First-principles data

Compound & Symmetry & Functional & Volume per atom [Å3/atom] \\
\hline
silver tantalum niobium oxide Ag2TaNbO6 & R-3 & DFT (r2SCAN) & 12.1 \\